{"compound": "CsPaOBr4", "space_group": "C2/m", "method": "r2SCAN+rVV10", "hole eff. mass (b direction) [m₀]": 0.68, "m_h* at 2° from [10−1] [m₀]": 2.8, "m_h* at 23° from [101] [m₀]": 2.9}
{"compound": "CdUF6", "space_group": "Fm-3m", "method": "r2SCAN+U", "ΔH_f [eV/atom]": -3.37}
{"compound": "K3PaTe4", "space_group": "Cmmm", "method": "r2SCAN with spin–orbit coupling", "r2SCAN-calculated gap including spin-orbit effects [eV]": 0.61}
{"compound": "Fe2Ni8Si", "space_group": "C2/m", "method": "DFT (r2SCAN)", "principal EFG component V_zz at the Fe site [×10²¹ V/m²]": 1.36, "(V_xx − V_yy)/V_zz at the Fe site": 0.83, "principal EFG component V_zz at the Si site [×10²¹ V/m²]": -0.45, "(V_xx − V_yy)/V_zz at the Si site": 0.34}